Computed values

dielectric-dependent range-separated hybrid r2SCAN gives free-standing puckered GeSe ML with Se at one Ge site (remark: a charge is only barely stable) a highest stable charge of 2 e and a lowest stable charge of -2 e.
DD-RSH-CAM gives B incorporated on the O sublattice in tetragonal germanium oxide a highest stable charge of 5 e and a lowest stable charge of -1 e.
r2SCAN with HSE06 band edges gives H incorporated on the P sublattice in zinc-blende boron phosphide (remark: a charge may not be stable) a highest stable charge of 2 e.
DD-RSH-CAM predicts that S incorporated on the O sublattice in ordered Hf0.5Zr0.5O2 (space group P21) (ordered alloy structure, 2a position with a local environment of 2 Zr, 1 Hf and 1 O, site–neighbour distances averaging 2.21 Å) (remark: a further charge may be stable; a charge may not be stable) has a highest stable charge of 4 e and a lowest stable charge of -2 e.
DD-RSH-CAM predicts that vanadium incorporated on the Ga sublattice in wurtzite gallium(III) nitride (space group P63mc) (remark: a further charge may be stable; this method missed its lab check) has a highest stable charge of 2 e and a lowest stable charge of 0.00 e.
DD-RSH-CAM gives the Ta interstitial in zinc-blende aluminum arsenide (remark: a lower state may be missing; this method missed its lab check) a highest stable charge of 2 e.
hybrid DFT (HSE06) predicts that the As interstitial in 2H-tungsten diselenide (space group P63/mmc) (remark: a charge may not be stable; a lower state may be missing; this method missed its lab check) has a highest stable charge of 2 e.
hybrid DFT (HSE06) gives F incorporated on the Te sublattice in alpha-germanium monotelluride (space group R3m) (remark: this method missed its lab check) a highest stable charge of 1 e and a lowest stable charge of -1 e.
DD-RSH-CAM gives Ca on Al's site in wurtzite AlN (space group P63mc) (remark: a lower state may be missing; a further charge may be stable; this method missed its lab check) a highest stable charge of 2 e and a lowest stable charge of -1 e.
hybrid DFT (HSE06) gives Pb on In's site in InAl7N8 (space group Cm) (an ordered alloy) (remark: this method missed its lab check) a highest stable charge of 1 e and a lowest stable charge of -1 e.
hybrid DFT (HSE06) gives P on Pb's site in tetragonal PbTiO3 (space group P4mm) (remark: a further charge may be stable; this method missed its lab check) a highest stable charge of 3 e and a lowest stable charge of 0.00 e.
DD-RSH-CAM gives C incorporated on the As sublattice in monoclinic arsenic(III) selenide (4e Wyckoff site, 3 Se neighbours, mean distance 2.42 Å) (remark: this method missed its lab check) a highest stable charge of 1 e and a lowest stable charge of -1 e.
hybrid DFT (HSE06) predicts that Cl on S's site in free-standing monolayer 1T-PtS2 has a highest stable charge of 1 e and a lowest stable charge of -1 e.
r2SCAN with HSE06 band edges gives the Cl interstitial in cubic dysprosium(III) oxide (remark: a lower state may be missing) a highest stable charge of 1 e.
hybrid DFT (HSE06) predicts that Fe_Mo in free-standing monolayer 2H-MoTe2 has a highest stable charge of 1 e and a lowest stable charge of -1 e.
hybrid DFT (HSE06) gives the Cl interstitial in trigonal tellurium (space group P3121) (remark: a lower state may be missing; this method missed its lab check) a highest stable charge of 1 e and a lowest stable charge of -1 e.